Simulation summary

With harmonic transition-state theory on optB88-vdW//rev-vdW-DF2, we obtain for the reaction Ru(Me-amd)2(CO)2* → Ru(Me-amd)(CO)2* + Me-amd* on Ru(0001) precovered with 5.0 H per nm² (1.59 nm² cell, Me-amd: N,N'-dimethylacetamidinate) (remark: the same calculation in rev-vdW-DF2 missed its lab check on clean surfaces' barriers; the search may have missed a lower arrangement of the layer; may be too fast, as any rise to the separated fragments isn't counted) a log10 of the forward rate coefficient in s⁻¹ at 200 °C of 9.9, a log10 of the forward rate coefficient in s⁻¹ at 300 °C of 10.6 and a log10 of the forward rate coefficient in s⁻¹ at 400 °C of 11.1.
Calculations on the reaction Mo(N(CH3)2)4* + H* → Mo(N(CH3)2)3* + HN(CH3)2* on Mo(321) precovered with 10.8 H per nm² (slab area 1.67 × 10⁻¹⁴ cm² per cell) with harmonic transition-state theory on rev-vdW-DF2 (remark: this method missed its lab check on clean surfaces' barriers; only an estimate, as no saddle converged; may be too fast, as any rise to the separated fragments isn't counted) yield a log10(k_f/s⁻¹) at 200 °C, per site at unit coverages of 4.3, a log10(k_f/s⁻¹) at 300 °C, per site at unit coverages of 6.0 and a log10(k_f/s⁻¹) at 400 °C, per site at unit coverages of 7.3.